r2SCAN+rVV10//rev-vdW-DF2 gives an adlayer of acac on Al/Cu-terminated θ-CuAl2(101) (1.88 nm² cell, acac: acetylacetonate) (remark: not checked against measurements; the surface itself rearranges; at best metastable in rev-vdW-DF2) an average formation energy per adsorbate at a coverage of 3.7 nm⁻², relative to gas-phase CH4, H2O and H2 of 4.46 eV.